- Ge2TeSe (Pmc21): rev-vdW-DF2 longest distance from Te to its first shell of neighbours 2.817 Å
- Ge4SSeTe2 (No. 6), -1% biaxial strain in the (001) plane: rev-vdW-DF2 longest distance from Te to its first shell of neighbours 2.846 Å, strain normal to the (001) plane 0.526 %
- In2Ga2SeTe3 (Fmm2): GGA-PBE longest distance from Te to its first shell of neighbours 2.687 Å
- CuGaSTe (No. 24), -2.4% biaxial strain in the (010) plane: GGA-PBE longest distance from Te to its first shell of neighbours 2.606 Å, strain normal to the (010) plane 2.748 %
- Mo2TeS3 (Cm), +3% uniaxial strain along [001]: PBE+D3(BJ) longest distance from Te to its first shell of neighbours 2.724 Å, mean transverse strain -0.552 %
- ordered W0.5Mo0.5Te2 (No. 8), at 3 GPa: PBE+D3(BJ) longest distance from Te to its first shell of neighbours 2.711 Å, change in volume -5.201 %
- CdHgZnTe3 (No. 44), +1.5% biaxial strain in the (001) plane: r²SCAN longest distance from Te to its first shell of neighbours 2.842 Å, strain normal to the (001) plane -1.934 %
- FeTeS (No. 31): GGA-PBEsol longest distance from Te to its first shell of neighbours 2.591 Å
- Pb6SeTe5 (No. 12), -1.2% biaxial strain in the (100) plane: GGA-PBE longest distance from Te to its first shell of neighbours 3.280 Å
- ordered MoSe0.5Te1.5 (No. 44): rev-vdW-DF2 longest distance from Te to its first shell of neighbours 2.744 Å
- Sn2Te3S (Cm), -3% biaxial strain in the (010) plane: r2SCAN+D3(BJ) longest distance from Te to its first shell of neighbours 3.642 Å, strain normal to the (010) plane 2.785 %
- Ge2Bi2Te5 (No. 8), +1% biaxial strain in the (100) plane: GGA-PBE longest distance from Te to its first shell of neighbours 3.484 Å, strain normal to the (100) plane -0.503 %
- Cd5HgSe3Te3 (No. 8), +1% uniaxial strain along [100]: GGA-PBEsol longest distance from Te to its first shell of neighbours 2.817 Å, mean transverse strain -0.364 %
- W4Se5Te3 (Cm), +0.75% uniaxial strain along [001]: PBE+D3(BJ) longest distance from Te to its first shell of neighbours 2.729 Å, mean transverse strain -0.125 %
- GeSc2Se2Te2 (Imm2), -2% uniaxial strain along [001]: GGA-PBE longest distance from Te to its first shell of neighbours 3.048 Å, mean transverse strain 0.250 %
- BeGeCTe (No. 24), +1.5% biaxial strain in the (010) plane: GGA-PBEsol longest distance from Te to its first shell of neighbours 2.617 Å, strain normal to the (010) plane -1.774 %
- TiSiTe2 (No. 25), at 3 GPa: rev-vdW-DF2 longest distance from Te to its first shell of neighbours 3.026 Å, change in volume -6.710 %
- Pb4S2SeTe (No. 25), at 4 GPa: rev-vdW-DF2 longest distance from Te to its first shell of neighbours 3.041 Å, change in volume -8.628 %
- Rb2MnTe2 (No. 72), -1.5% biaxial strain in the (001) plane: GGA-PBEsol longest distance from Te to its first shell of neighbours 2.714 Å, strain normal to the (001) plane 0.805 %
- Hg2ZnTe3 (No. 5), -1% biaxial strain in the (100) plane: GGA-PBEsol longest distance from Te to its first shell of neighbours 3.057 Å, strain normal to the (100) plane 0.856 %
- ordered GeS0.5Te0.5 (No. 6), +0.8% biaxial strain in the (100) plane: GGA-PBE longest distance from Te to its first shell of neighbours 3.171 Å, strain normal to the (100) plane -0.417 %
- Pb6S3SeTe2 (No. 12), +1.6% uniaxial strain along [100]: GGA-PBE longest distance from Te to its first shell of neighbours 3.263 Å, mean transverse strain -0.514 %
- Cd3HgTe4 (Cm), -1% biaxial strain in the (010) plane: GGA-PBEsol longest distance from Te to its first shell of neighbours 2.814 Å, strain normal to the (010) plane 1.060 %
- FeCoSeTe (No. 25), -2.25% biaxial strain in the (001) plane: rev-vdW-DF2 longest distance from Te to its first shell of neighbours 2.467 Å, strain normal to the (001) plane 1.919 %
- 1T'-molybdenum ditelluride, -0.8% biaxial strain in the (001) plane: PBE+D3(BJ) longest distance from Te to its first shell of neighbours 2.793 Å, strain normal to the (001) plane 0.894 %
- Cd4PTe2Br (No. 25), +1.6% uniaxial strain along [100]: GGA-PBE longest distance from Te to its first shell of neighbours 2.974 Å, mean transverse strain -0.585 %
- SnPbSeTe (No. 11), -1.2% biaxial strain in the (100) plane: GGA-PBEsol longest distance from Te to its first shell of neighbours 3.198 Å, strain normal to the (100) plane 0.922 %
- SnGe3Se3Te (No. 6), +1.5% uniaxial strain along [010]: rev-vdW-DF2 longest distance from Te to its first shell of neighbours 2.833 Å, mean transverse strain -0.562 %
- ordered MnSe0.5Te0.5 (No. 8), +2% biaxial strain in the (010) plane: GGA-PBEsol longest distance from Te to its first shell of neighbours 2.687 Å, strain normal to the (010) plane -1.989 %
- FeCoTe2 (No. 44), -1.2% biaxial strain in the (001) plane: GGA-PBEsol longest distance from Te to its first shell of neighbours 2.655 Å, strain normal to the (001) plane 0.992 %
- Ge4S2SeTe (No. 6), +2% biaxial strain in the (001) plane, other dimensions held: rev-vdW-DF2 (remark: doubtful) longest distance from Te to its first shell of neighbours 3.451 Å
- Sn4GeS3Te2 (No. 8), +1.5% uniaxial strain along [010]: GGA-PBEsol longest distance from Te to its first shell of neighbours 3.206 Å, mean transverse strain -0.510 %